| Formula | Space group | Case | Theory | Result |
|---|---|---|---|---|
| Zr₁₅Ag₂Hg₂Sb | P4₂/m | neutral vacant zirconium site (VZr), Zr-rich | r²SCAN+rVV10 | formation energy 2.20 eV |
| Zn7Ga2 | P-31m | (2-1-11) surface | r²SCAN | adsorption energy of whole H2O in r2SCAN -0.21 eV |